DFT results

formula	space group	method	remark	alloy formation enthalpy from the C2/c parent compounds LiNbO3 and NaNbO3 [meV/atom]
monoclinic Na3LiNb4O12	C2	MACE-MPA-0+D3(BJ) (machine-learned potential)	doubtful: the cell and its end members may not have kept one structure	-3.431
monoclinic NaLiNb2O6	C2/c	DFT (PBEsol)	doubtful: the cell and its end members may not have kept one structure	-10.49